Computed values

[r2SCAN meta-GGA] ordered Hg0.25Cd0.75Se0.5Te0.5 in R3m, (10-10)-plane biaxial strain: -3% (remark: doubtful: the gap is so narrow that the bands may be crossed or inverted): computed Eg = 0.14 eV
[MACE-MPA-0 (machine-learned potential)] TiNi3 in Fm-3m (remark: doubtful: the cell is unstable against strain in DFT): C11 = 153.0 GPa, C12 = 199.3 GPa, C44 = 116.4 GPa
[HSE06 hybrid DFT] CsGaTe2 in Ama2: computed Eg = 2.29 eV
[PET-OMAD-S (machine-learned potential)] Au6In5Bi in R32, uniaxially strained by +3% along [1-100]: strain energy Es = 1.409 meV per atom, longitudinal stress in uniaxial tension (+) or compression (−) = 0.575 GPa
[HSE06 hybrid DFT] wurtzite CdO in P63mc, uniaxially strained by +2% along [11-20]: computed minimum direct band gap = 1.106 eV; vs observed: unstrained CdO (Fm-3m): smallest direct gap = 2.35 eV (295 K)
[GFN1-xTB (tight binding)] Ru7Co in Fm-3m, (001)-plane biaxial strain: -1.6%: volume = 13.3 Å^3/atom
[revTPSS] Zr2FeSi3 in P63/mmc (remark: doubtful: it includes the strain energy of another functional's geometry): enthalpy of formation = -0.81 eV/atom
[mBEEF] ordered In0.6Al0.4Sb0.8As0.2 in Imm2: CBM effective mass = 0.04 m_e
[r2SCAN+D3(BJ)] PdO2F5 in P1, uniaxially strained by +2.4% along [001]: computed Eg = 0.00 eV
[DFT (PBEsol)] ScTi2CrO6 in R3 (remark: doubtful): volume = 10.3 Å^3/atom
[MACE-MPA-0 (machine-learned potential)] Sc3AlTe6 in R-3: enthalpy of formation = -1.01 eV/atom
[HSE06+BSE] Rn in Im-3m: EB of the lowest-lying direct exciton = 1.111 eV, first bright exciton energy EX = 4.953 eV, BSE refractive index at 589 nm = 1.715